[DFT-r2SCAN] Ac2 Mg1 S6 Sn1 [P2_1/c, #14]: energy above the hull (EAH) = 10 meV atom⁻¹, cohesive energy of the solid = 4.74 eV per atom, crystal density = 5.46 g/cc, formation enthalpy with spin-orbit coupling = -1.758 eV per atom